Computed values

Within r2SCAN, vacancy-mediated migration of osmium in hexagonal Ti5Si3 (space group P6_3/mcm, hexagonal) (substitutional on the Ti site, paired with V_Ti) (remark: this method missed its lab check) is found to have an activation energy for diffusion with a frozen-in vacancy concentration of 3.25 eV.